Simulation summary

reaction Al(C₂H₅)* + H* → Al* + C₂H₆* on Al/Co-terminated CoAl(110); harmonic transition-state theory on RPBE//rev-vdW-DF2; log10(k_f/s⁻¹) at 200 °C, per site at unit coverages: -8.8; log10(k_f/s⁻¹) at 300 °C, per site at unit coverages: -5.0; log10(k_f/s⁻¹) at 400 °C, per site at unit coverages: -2.3; log10 k_b (s⁻¹ per site, unit coverages) at 300 °C: 2.8